Simulation summary

Ag3VS3Se in R3m by r²SCAN+SOC => heat of formation -0.47 eV/atom